DFT results

At the PBEsol on HSE06 geometries level, Mo on Al's site in wurtzite AlN (space group P63mc) (charge 0, spin 1/2, about Cs symmetry, nucleus: Mo with 5 N at 1.98 to 2.63 Å, part of the defect and with the most spin) (remark: transition-metal guests' couplings missed their lab check; the ground state is unsure; the orbital term is left out, and may be large) shows a ⁹⁵Mo Fermi contact coupling of 51.1 MHz and an anisotropic ⁹⁵Mo hyperfine constant b (A∥ = a + 2b) of 26.5 MHz.